With r2SCAN+D3(BJ), we obtain for Bi2 Se2 Te1 [Cm, No. 8] a B0 of 30 GPa.